Within LAK on r2SCAN geometries, an O atom (bonded to 1 Ga and 3 Zn at 1.84 to 2.18 Å) in a-GaZnO (Ga:Zn = 1:2) (sample 3, generated by quenching, no defect introduced) (remark: such values missed their lab check; a learned potential made the glass; the sign means little, as η is near 1) is found to have a NQCC C_Q for ¹⁷O of 2.79 MHz.
An O atom (bonded to 4 In; 3.10 Å from the defect) at interstitial H (charge +1; as a hydroxyl; nearest metals In at 2.6 Å, In at 2.6 Å, In at 2.6 Å, In at 2.7 Å and Zn at 2.8 Å) in a-InZnO (In:Zn = 2:1) was studied in LAK on r2SCAN geometries (remark: such values missed their lab check; a learned potential made the glass; includes a lasting rearrangement of the glass), where its NQCC C_Q for ¹⁷O equals 2.15 MHz.
Within DFT (r2SCAN), an O atom (bonded to 2 Ga and 2 Zn; 2.85 Å from the defect) at an O vacancy with one H 2.9 Å away (charge -1; as H on metal; the missing O was bonded to 3 Ga; the metals nearest to the vacant site are Ga at 1.5 Å, Ga at 1.6 Å, Ga at 2.1 Å, Ga at 3.1 Å and Ga at 3.5 Å) in a-GaZnO (Ga:Zn = 5:1) (remark: such values missed their lab check; a learned potential made the glass; metals trap two of the electrons) is found to have a NQCC C_Q for ¹⁷O of 2.93 MHz and an asymmetry η_Q of the quadrupole coupling tensor of 0.85.
An O atom (bonded to 4 Zn at 1.95 to 2.03 Å) (the higher in coupling of 2 such) in a-GaZnO (Ga:Zn = 1:5) (sample 7, generated by quenching, no defect introduced) was studied in LAK on r2SCAN geometries (remark: such values missed their lab check; a learned potential made the glass), where its NQCC C_Q for ¹⁷O equals 2.75 MHz.
Within LAK on r2SCAN geometries, an O atom (bonded to 1 In and 3 Zn; 3.51 Å from the defect) at two interstitial H from a split H2 (charge 0; as one H on metal and a hydroxyl; the metals nearest to either H are Zn at 1.6 Å, Zn at 2.3 Å, Zn at 2.4 Å, Zn at 2.4 Å and Zn at 2.6 Å) in amorphous In-Zn oxide (In:Zn = 1:3) (remark: such values missed their lab check; a learned potential made the glass) is found to have a NQCC C_Q for ¹⁷O of -2.25 MHz.
Within LAK on r2SCAN geometries, an O atom (bonded to 2 In and 1 Zn at 1.95 to 2.11 Å) in amorphous phase of In-Ga-Zn-O with 5:1:6 cation stoichiometry (sample 6, generated by quenching, no defect introduced) (remark: such values missed their lab check; a learned potential made the glass) is found to have a NQCC C_Q for ¹⁷O of -4.85 MHz.
An O atom (bonded to 1 In and 2 Ga; 3.78 Å from the defect) at interstitial H (charge -1; as a hydroxyl; nearest metals Zn at 2.3 Å, Zn at 2.4 Å, Ga at 2.6 Å, In at 2.6 Å and In at 3.0 Å) in amorphous phase of In-Ga-Zn-O with 1:3:2 cation stoichiometry was studied in LAK on r2SCAN geometries (remark: such values missed their lab check; a learned potential made the glass; metals trap two of the electrons, and in HSE06 such forms are almost never as stable as charge +1), where its NQCC C_Q for ¹⁷O equals 4.60 MHz.
An O atom (bonded to 3 In and 1 Zn; to 2 In and 1 Zn without the defect; 3.62 Å from the defect) at interstitial H (charge -1; as a hydroxyl; nearest metals In at 2.6 Å, In at 2.7 Å, Ga at 2.7 Å, In at 2.8 Å and In at 3.0 Å) in amorphous phase of In-Ga-Zn-O with 2:1:2 cation stoichiometry was studied in HSE06 on r2SCAN geometries (remark: such values missed their lab check; a learned potential made the glass; it may ionize in a larger cell; metals trap two of the electrons, and in HSE06 such forms are almost never as stable as charge +1; includes a lasting rearrangement of the glass), where its NQCC C_Q for ¹⁷O equals -2.85 MHz.
Within LAK on r2SCAN geometries, an O atom (bonded to 3 In at 2.05 to 2.06 Å) in a-InZnO (In:Zn = 5:1) (sample 5, generated by quenching, no defect introduced) (remark: such values missed their lab check; a learned potential made the glass) is found to have a NQCC C_Q for ¹⁷O of 4.86 MHz.
Within DFT (r2SCAN), an O atom (bonded to 1 In, 1 Ga and 1 Zn; 3.00 Å from the defect) at an O vacancy (charge +2; the missing O was bonded to 1 In, 1 Ga and 1 Zn; nearest metals In at 2.2 Å, Ga at 2.3 Å, Zn at 2.4 Å, Zn at 3.2 Å and Zn at 3.3 Å) in amorphous phase of In-Ga-Zn-O with 1:1:2 cation stoichiometry (remark: such values missed their lab check; a learned potential made the glass) is found to have a NQCC C_Q for ¹⁷O of 5.89 MHz and an asymmetry η_Q of the quadrupole coupling tensor of 0.56.
An O atom (bonded to 1 In and 2 Ga at 1.92 to 2.04 Å) in amorphous phase of In-Ga-Zn-O with 1:4:1 cation stoichiometry (sample 6, generated by quenching, no defect introduced) was studied in LAK on r2SCAN geometries (remark: such values missed their lab check; a learned potential made the glass), where its NQCC C_Q for ¹⁷O equals 3.90 MHz.
An O atom (bonded to 2 Ga and 1 Zn at 1.83 to 1.98 Å) in a-GaZnO (Ga:Zn = 2:1) (sample 3, generated by quenching, no defect introduced) was studied in LAK on r2SCAN geometries (remark: such values missed their lab check; a learned potential made the glass), where its NQCC C_Q for ¹⁷O equals 5.58 MHz.